{"compound": "Nb5CN4", "space_group": "R-3m", "system": "at 10 GPa", "method": "SevenNet-0 (machine-learned potential)", "cell volume per atom [Å^3/atom]": 11}
{"compound": "Al₂Ga₂N₃As", "space_group": "Cm", "method": "r²SCAN", "cell volume per atom [Å^3/atom]": 13}